Computed values

Crystal; Symmetry; System; Method; Remark; Result
non-polar orthorhombic (Pbcn) HfO2 with Al on 12.5% of the cation sites and Mo on 6.25% of the cation sites; -; stress-free, one quasi-random Hf26Al4Mo2O64 cell; r2SCAN+rVV10; -; "effective CN of O 2.7; average bond length of O 2.030 Å"
one adsorbed Ni atom on an Al(110) substrate; -; -; transition-state theory on PBEsol with r2SCAN+rVV10's prefactor; "the same calculation in r2SCAN+rVV10 missed its lab check on barriers; the adatom is metastable, as it's lower once it enters or rearranges the surface"; "single-path hopping rate in the second most favourable direction at 25 °C 8.9e-13 s⁻¹; single-path hopping rate in the second most favourable direction at 100 °C 7.8e-08 s⁻¹; single-path hopping rate in the second most favourable direction at 250 °C 0.033 s⁻¹; single-path hopping rate in the second most favourable direction at 400 °C 44 s⁻¹"
tetragonal ZrSiO4; I41/amd, #141; P–N complex (P_Si–N_O), ground-state configuration in each charge state; r²SCAN; not checked against measurements; "trace of the relaxation volume tensor for q = -2, EF at the VBM 8.5 Å^3; Ω_rel for q = -2 with EF at the conduction-band minimum -0.3 Å^3; change in formation energy per unit tensile biaxial strain in the (001) plane for charge state -2 with the Fermi level at the valence band maximum -40 meV/%; dE_f/dε for uniaxial stress ∥ [100] (ε > 0 in tension, q = -2, EF = E_VBM, min. over orientations) -25 meV/%; upper limit over orientations of the formation energy vs. tensile strain slope, uniaxial stress along [100], charge -2, Fermi energy at the valence band edge -14 meV/%"
HfZrO4; Pc; Al on Hf's site next to Ti on Hf's site, polar orthorhombic phase, Hf and Zr in alternate (001) planes, charge -1; r²SCAN; -; "q_Bader(Zr) for one atom 4.5 Å from the defect center 2.66 e; q_Bader(Zr) for one atom 5.3 Å from the defect center 2.66 e"
WCl5 adsorbed on a bare GaAs(110) slab; -; molecular adsorbate, areal density 0.74 nm⁻²; r2SCAN+rVV10; -; "surface deformation energy 0.35 eV; ΔE_def of the adsorbate 0.99 eV; interaction energy of the strained adsorbate and surface in the distortion/interaction analysis -3.09 eV; dispersion component of the adsorption energy from the nonlocal correlation functional -0.53 eV; ΔZPVE upon adsorption 0.01 eV; highest-frequency harmonic mode of the adsorbate 381 cm⁻¹"
(2×1)-reconstructed Si0.5Ge0.5(100) surface with each dimer atom terminated by one hydrogen atom; -; etch step (*GeH)(*Si)2Si(OH) + H2O(g) + H2O(g) → (*Si)2Si(OH)2 + *GeH2 + H2O(g) (H2O breaking the Si-Ge dimer bond, with a second H2O as the proton's relay), initial coordination shell of Si: O at 1.66 Å, two Si at 2.35 and 2.36 Å, Ge at 2.47 Å, rupture of the 2.47 Å bond, supercell area 1.22 nm²; transition-state theory on HSE06-D3(BJ)//r2SCAN+rVV10; "r2SCAN+rVV10 missed its lab check on barriers; one random arrangement of the alloy; the saddle may be that of another motion"; "log10 k (k in s⁻¹, reaction from the adsorbed state, 25 °C) -4.8; log10 k (k in s⁻¹, reaction from the adsorbed state, 250 °C) 2.0; log10 k (k in s⁻¹, reaction from the adsorbed state, 600 °C) 5.6"
monoclinic HfO2; P21/c, #14; La–C complex (La_Hf–C_O), ground-state configuration in each charge state; HSE; "the supercell may bias an open shell's anisotropy; not checked against measurements"; "change in formation energy per unit tensile biaxial strain in the (001) plane for charge state -2 with the Fermi level at the valence band maximum -423 meV/%; rate of change of formation energy with axial tensile strain, stress applied along [100] only, charge -2, electron chemical potential at the valence band maximum -184 meV/%"
iridium interstitial in amorphous La2Si2O7; -; q = 0, average of the lowest-energy sites of the cells; r²SCAN; "this method missed its lab check; a learned potential made the glass"; nearest-neighbour distance from Ir 1.93 Å
antipolar orthorhombic (Pbca) HfO2 with N on 3.12% of the anion sites and compensating vacancies on 1.56% of the O sites; -; clamped to the polar phase's (111) plane at -2% biaxial strain, in its own lowest orientation, Hf32O61N2 cell; DFT-LDA; not checked against measurements; energy relative to the polar orthorhombic Pca2_1 film -15.1 meV per formula unit
gas-phase dissociative electron attachment e⁻ + Sc(NH2)(NEtMe)2 → Sc(NH2)(NEtMe) + NEtMe⁻; -; -; B2GP-PLYP-D3(BJ)//ωB97X-D3(BJ); not checked against measurements; thermochemical onset at 0 K 3.22 eV
a 3-atom Nb cluster on α-cristobalite SiO2(101) with 4.9 single silanols per nm²; -; lowest form found, unreacted with the surface; rev-vdW-DF2; "the same calculation in r2SCAN+rVV10 missed its lab check; may include a change of the surface itself; rests on an intact structure that is metastable against reacting with the surface"; "average adatom–adatom binding energy per atom of the cluster, isolated-adatom reference (positive = attractive) 2.85 eV; energy required to detach a single atom from the cluster onto the bare surface as an isolated adatom 4.15 eV; energy per atom relative to the bulk metal 3.46 eV"
step RuCl2(CO)3* + H* → RuCl(CO)3* + HCl* on Ru(0001) with a preadsorbed H coverage of 9.8 nm⁻²; -; in-plane cell area 1.02 nm²; harmonic transition-state theory on RPBE//rev-vdW-DF2; "the barrier may be too high, as the path starts above the reactants' lowest state; the barrier may be too low, as DFT didn't follow the whole path; DFT didn't follow the whole path; may be too fast, as any rise to the separated fragments isn't counted"; "lg(kf/s⁻¹) at 200 °C, site-normalised, unit coverages 0.4; lg(kf/s⁻¹) at 300 °C, site-normalised, unit coverages 2.6; lg(kf/s⁻¹) at 400 °C, site-normalised, unit coverages 4.2"
Au adatom on bare InAs(110); -; -; HSE06+D3(BJ)//r2SCAN+rVV10; "the same calculation in r2SCAN+rVV10 missed its lab check on metal adatoms; the adatom is metastable, as it's lower once it enters or rearranges the surface; the program warned about an electronic state"; ΔE_ads from the free atom (negative = exothermic) -2.265 eV
sphalerite (ZnS); -; Au dopant on a Zn site; DD-RSH-CAM; this method missed its lab check; "maximum stable charge state 1 e; lower limit of the stable charge states -1 e"
conversion of surface-bound N2O to surface-bound NO and one N adatom on Mo(110) with acac preadsorbed at an areal density of 2.3 nm⁻²; -; 1.75 nm² cell, acac: acetylacetonate; rev-vdW-DF2; "this method missed its lab check on clean surfaces' barriers; the layer has a lower arrangement that the search missed; the barrier may be too high, as the path starts above the reactants' lowest state; the layer rearranges into a higher form than its reference, and a lower one may exist; the clean surface's cell may differ in width; the clean surface's value is doubtful"; transition-state destabilization relative to the clean surface, both energies referenced to the gas (positive = less stable) 0.36 eV
SiH3CH3 adsorbed on Si-terminated Mo3Si(110) precovered with 3.7 N(CH3)2 per nm²; -; 1.35 nm² cell; rev-vdW-DF2; "the layer rearranges into a higher form than its reference, and a lower one may exist; the search may have missed a lower arrangement of the layer"; "minimum adsorbate–surface Si–Mo distance 2.64 Å; shortest adsorbate-surface Si-Si bond length 2.72 Å; minimum adsorbate–surface H–Mo distance 1.81 Å; d_C–H of the adsorbed species 1.10 Å; d_C–Si of the adsorbed species 1.90 Å; r_max(Si–H), adsorbate-internal bonds 1.72 Å"